Calculated properties

- Y3LuAs2SbBi (space group Pm): PET-OMat-S (machine-learned potential) K_0 64 GPa
- GaPd8Te2 (space group P-1): PBEsol (remark: doubtful: it relaxed to a cell whose proportions differ from the given one's by over 8%) K_0 158 GPa
- FeGaHf4 (space group P4/mcc): PBEsol K_0 114 GPa
- Zr3Ru2NiGa3 (space group P-62m): PBEsol K_0 165 GPa
- AlCN2Ti4 (space group P6_3/mmc): PBEsol K_0 203 GPa
- CoV5 (space group Cmmm): PET-OMat-S (machine-learned potential) K_0 189 GPa
- Ta2NbWRu2 (space group Cmmm): PBEsol K_0 267 GPa
- AgCu4Pt3 (space group Pmm2): r2SCAN K_0 186 GPa
- CdMg2Se5Zn2 (space group I-4m2): PBEsol K_0 55 GPa
- Cd4Hg2SSeTe4 (space group C222): PET-OMat-S (machine-learned potential) K_0 38 GPa
- AlCCo2Ru (space group P4/mmm): PBEsol K_0 258 GPa
- Sc2Y3 (space group C2/c): PET-MAD-S 1.6 (machine-learned potential) K_0 41 GPa
- CoF6Pt (space group P-31c): AM05 K_0 72 GPa
- AlC2SnTi6 (space group Fm-3m): PBEsol K_0 163 GPa
- Pd4RhSc5 (space group P4/mmm): SevenNet-0 (machine-learned potential) K_0 119 GPa
- Co4Pt4NiRh5 (space group Pm): SevenNet-l3i5 (machine-learned potential) K_0 251 GPa
- V2CS2 (space group P-3m1): rVV10 K_0 76 GPa
- ordered Ta0.125Nb0.875 (space group I4/mmm): PBEsol K_0 186 GPa
- Ca4FH7 (space group P-43m): PBEsol K_0 51 GPa
- CaYPS (space group R3m): MACE-MPA-0 (machine-learned potential) K_0 66 GPa
- VWIrRh5 (space group Amm2): r2SCAN K_0 307 GPa
- Au2Pd5V (space group I4/mmm): PET-OMat-S (machine-learned potential) K_0 160 GPa
- Mg2Sr3 (space group P4/mmm): AM05 K_0 22 GPa
- BeZnS2 (space group Pmn21): PET-OMat-S (machine-learned potential) K_0 78 GPa
- Y2In4O9 (space group Cm): SevenNet-l3i5 (machine-learned potential) K_0 140 GPa
- Cu4Pt4Au (space group Imm2): PET-OMAD-S (machine-learned potential) K_0 198 GPa
- Na6TeSeH2 (space group Fm-3m): r2SCAN K_0 28 GPa
- Co3PtSi2 (space group Pmc2_1): MACE-MPA-0 (machine-learned potential) K_0 236 GPa
- O8SiSn6 (space group F-43m): PBEsol K_0 42 GPa
- C2Mo3N2Ta (space group P-6m2): PET-OMAD-S (machine-learned potential) K_0 331 GPa
- NiPt6Zn2 (space group Fmmm): PBEsol K_0 243 GPa
- Co5FeGa4 (space group P4/mmm): r2SCAN (remark: doubtful) K_0 189 GPa